Calculated properties

HSE06 run on ZrNiGe in P4/nmm, (001) surface, 12.8 Å film (remark: doubtful: it includes the strain energy of another functional's geometry) finished: surface energy = 1.45 J/m2
r2SCAN-L run on tetragonal HfNiAl5 in P4/mmm, titanium substitutional on hafnium (Ti_Hf), 1 in every 4 substituted finished: density of states within about 0.4 eV of the Fermi level = 0.393 states/eV per atom
r2SCAN run on (11-20)-oriented trigonal LaMnSbO6 surface in P312, t_film = 7.7 Å finished: electron affinity = 4.72 eV
r2SCAN run on (100)-oriented tetragonal BaAgSn surface in P4/nmm, t_film = 4.9 Å (remark: doubtful) finished: density of states within about 0.2 eV of the Fermi level = 0.461 states/eV per atom
TM run on Zr2V3Ir in R-3m (remark: doubtful: the average over energy may be far from the value at the Fermi level itself, and can even change the other way) finished: density of states within about 0.4 eV of the Fermi level = 0.841 states/eV per atom
SevenNet-l3i5 (machine-learned potential) run on triclinic Zr6B2CS3 in P-1, neutral antisite carbon on the boron sublattice (C_B), 36-atom supercell, referenced to the pure elements finished: defect formation energy = -0.42 eV
HSE06 run on PbHfO3 in C2/m, (110) surface, 7.5 Å film finished: ionization energy = 5.80 eV
r2SCAN run on tetragonal Mo2RhAl in P4/mmm finished: volume = 14.8 Å³/atom
r2SCAN run on tetragonal PtAg8 in I4/mmm finished: density = 11.50 g/cm³, mean distance to the nearest neighbour = 2.854 Å, lattice constant a = 8.625 Å, lattice constant c = 4.107 Å, mean distance from Ag to its 12 nearest neighbours = 2.887 Å
HSE06 run on KPbIrH6 in P3m1, neutral Pb vacancy, 72-atom cell, from the pure elements (remark: doubtful: it includes the strain energy of another functional's geometry) finished: defect formation energy = 2.71 eV
HSE06 run on Bi4Ta2O11 in P-1, Hf substituting for Ta (site 1 of 2), 1 in 4 finished: calculated widest gap near the Fermi level = 2.674 eV, calculated gap between filled and empty levels = 0.887 eV, net spin moment of the cell = 1 μB, largest spin moment on one atom = 0.189 μB
PBEsol run on tetragonal Sr2Zr2Sb2OF2 in I4/mmm finished: density of states within about 0.4 eV of the Fermi level = 0.287 states/eV per atom
PET-OMat-S (machine-learned potential) run on Y6Ir3CoNi2Zn3 in Imm2 finished: energy of formation = -0.62 eV/atom
PBEsol run on (10-11)-oriented rhombohedral MgCoO3 surface in R-3, t_film = 8.1 Å finished: surface energy = 1.80 J/m2
PBEsol run on TiNbSb in I4mm, (100) surface, 7.0 Å film finished: work function = 3.85 eV
PET-OMat-S (machine-learned potential) run on hexagonal Ca3Sb2P in P6_3 finished: bulk modulus = 41 GPa
PBEsol run on orthorhombic CsRbMgSn in Amm2, phosphorus substitutional on tin (P_Sn) (site 1 of 2), 1 in every 8 substituted (remark: doubtful) finished: substitution energy = -0.39 eV
PBEsol run on tetragonal MoCuAl4 in P4/mmm, iron substitutional on copper (Fe_Cu), 1 in every 4 substituted finished: substitution energy = 0.74 eV
PBEsol run on trigonal Nb4CoPtAl6 in P-3m1 finished: energy of formation = -0.58 eV/atom
LDA run on (11-20)-oriented trigonal Cd2HgSSe2 surface in P3m1, t_film = 10.6 Å finished: surface energy = 0.40 J/m2
LDA run on tetragonal MgRh2Ga4 in P4_2/mnm, neutral gallium vacancy (V_Ga), supercell size: 28 atoms finished: density of states within about 0.4 eV of the Fermi level = 0.392 states/eV per atom
PBEsol run on trigonal GaAlNP in P3m1 finished: lattice constant a = 3.500 Å, lattice constant c = 5.817 Å, density = 3.812 g/cm³, mean distance to the nearest neighbour = 2.035 Å, shortest distance between two atoms = 1.887 Å
PBEsol run on rhombohedral Ba3BiO in R-3m finished: volume = 30.9 Å³/atom
PET-OMat-S (machine-learned potential) run on monoclinic Ti3Ni2Si4 in C2/m, cobalt substitutional on nickel (Co_Ni), 1 in every 8 substituted finished: substitution energy = 0.06 eV
PBEsol run on (110)-oriented cubic TiRuIrAl surface in F-43m, t_film = 10.7 Å finished: work function = 4.62 eV
PBEsol run on tetragonal MgLa2Ir3Ge4 in P-4m2, indium substitutional on magnesium (In_Mg), 1 in every 4 substituted finished: density of states within about 0.4 eV of the Fermi level = 0.587 states/eV per atom
PBEsol run on rhombohedral InFeB2O6 in R-3, mercury substitutional on indium (Hg_In), 1 in every 7 substituted (remark: not the ground state) finished: substitution energy = 3.98 eV
r2SCAN run on triclinic Fe3Al2Si3 in P-1, molybdenum substitutional on aluminum (Mo_Al) (13-fold site), 1 in every 8 substituted (remark: doubtful: the result may have an error that comes from the set-up or the analysis) finished: mean distance from the doped site to its 13 nearest neighbours = 2.681 Å
PBEsol run on (010)-oriented orthorhombic Fe3B4 surface in Immm, t_film = 7.4 Å finished: work function = 5.42 eV
HSEsol run on Ag2AlF5, (010) slab, thickness ≈ 14 Å, indices referred to the ordered cell, H substituted for the outermost F finished: electron affinity = 4.15 eV
r2SCAN run on rhombohedral Y2VIr3 in R-3m, neutral vanadium vacancy (Vac_V), supercell size: 24 atoms finished: mean outward shift of the defect site's first shell of neighbours = 0.033 Å, largest shift of a host atom = 0.095 Å
r2SCAN run on monoclinic Li2MgSnSe3S in Pc finished: mean electron mass = 0.40 m_e